[rVV10] monoclinic C₅FeS₅ (space group C2/c, No. 15): volume = 22.2 A^3/atom